DFT results

Formula, Symmetry, Method, Remark, Calculated VBM–CBM gap [eV]
GaInSe₄Zn, "I4̄, no. 82", r2SCAN, -, 1.8
lanthanum(III) sulfate, "C2/c, no. 15", HSE06, -, 7.4
Cl₄InTl₃, "Im3̄m, no. 229", G0W0 with spin-orbit coupling, -, 2.3
Cl₂₃Li₁₆Nd₅S₄, "F4̄3m, no. 216", HSE06, 4f levels left out, 4.5